DFT results

GaAl4PAs4 (Imm2), (100) surface, 8.0 Å film | HSE06 | mean distance to the nearest neighbour: 2.397 Å | distance between the film's outermost nuclei: 6.500 Å | shortest distance between two atoms: 2.322 Å